DFT results

LDA gives BiIn2LiS2 (I-4m2, No. 119) a density of states within about 0.4 eV of the Fermi level of 0.142 states/eV per atom. HSE06 predicts that V substituting for Ti (site 2 of 2) in Ti2AlN (R3m) (1 in 14) has a density of states within about 0.4 eV of the Fermi level of 0.319 states/eV per atom. r²SCAN predicts that SnTi2Mg (P4/mmm, No. 123) has a density of states within about 0.4 eV of the Fermi level of 0.913 states/eV per atom. r²SCAN predicts that Ta2La2O5Se2 (I4/mmm, No. 139) has a density of states within about 0.4 eV of the Fermi level of 0.342 states/eV per atom.